First-principles data

BaCu<sub>2</sub>Sb<sub>2</sub> (P4/nmm, no. 129) | r2SCAN, from the optical spectrum | ħω_p (Drude): 4.53 eV
SrPdH3 (Pm-3m) | r2SCAN, from the optical spectrum | ħω_p (Drude): 5.57 eV
Hf<sub>4</sub>N<sub>5</sub> (C2/m, no. 12) | r2SCAN, from the optical spectrum | ħω_p (Drude): 3.19 eV
BaGe3 (P63/mmc), wavelength: 633, thickness: 10 | PBEsol, from the optical spectrum | ħω_p (Drude): 5.63 eV